First-principles data

Q: What does PBEsol give for the band of the O-H stretch of hydrogen-bonded OH bonded to two Zn (one mode per cell) at the reacting site after the step O-H* + Si(OEt)4 → O-Si(OEt)3* + EtOH on InGaZnO₄ (amorphous, surface OH: 6.9 nm⁻²) (cell covering 1.2 square nanometres) (remark: not checked against measurements; one small patch, and a learned potential made the glass; the product may have lower forms)?
A: The infrared intensity (per cell, field normal to the surface) is 120 km/mol.

Q: What does PBEsol give for the band of the antisymmetric deformation of CH3 bonded to O (2 modes per cell) at the reacting site after the step O-H* + Hf(MeCp)2Me(OMe) → O-Hf(MeCp)Me(OMe)* + MeCpH on α-cristobalite SiO2(101) with 4.9 single silanols per nm² (1.6 nm² cell) (remark: not checked against measurements; the product may have lower forms; rough, from few k-points)?
A: The infrared intensity (per cell, summed over both in-plane directions) is 10 km/mol.

Task: estimate the PBEsol result for the band of the rock of CH3 bonded to N (the 2nd highest in wavenumber of 3 such; one mode per cell) at the reacting site after the step SiMe2(NMe2)2 → SiMe2(NMe2)* + NMe2* on bare monoclinic HfO2(-111) (1.3 nm² cell) (remark: not checked against measurements; the product may have lower forms).
Answer: infrared intensity (per cell, field normal to the surface) 0.2 km/mol

Task: estimate the PBEsol result for the band of the rock of NH2 bonded to Si (mixed with the Si-N stretch of NH2 bonded to Si; the higher in wavenumber of 2 such; 4 modes per cell) at the reacting site after the step N-MoF5* + NH3 → N-MoF4(NH2)* + HF (earlier: MoF6 binds at N-H and loses F as HF; one surface proton had also moved) on β-Si₃N₄(0001) surface terminated with 6.0 NH₂ and 6.0 NH per nm² (cell covering 1.5 square nanometres) (remark: not checked against measurements; the product may have lower forms; less sure, as it couples to atoms that were held; rough, from few k-points).
Answer: infrared intensity (per cell, summed over both in-plane directions) 480 km/mol

Task: estimate the rev-vdW-DF2 result for the band of the up-and-down vibration of H bonded to three Ru (mixed with the in-plane vibration of H bonded to three Ru; one mode per cell) at the reacting site after the step C5H5* → C5H4* + H* (earlier: Cp is adsorbed alone) on bare Ru(0001) (1.0 nm² cell) (remark: not checked against measurements; the product may have lower forms).
Answer: infrared intensity (per cell, field normal to the surface) 0.0 km/mol

Q: What does PBEsol give for the band of the symmetric As-H stretch of AsH2 bonded to Ge (one mode per cell) at the reacting site after the step AsH3(g) → AsH2* + H* (at the two atoms of one dimer (bare Ge and bare Ge)) on Si(001)-2×1 with adsorbed H on all spectator sites (cell covering 2.4 square nanometres) (remark: not checked against measurements; the product may have lower forms)?
A: The infrared intensity (per cell, field normal to the surface) is 0.1 km/mol.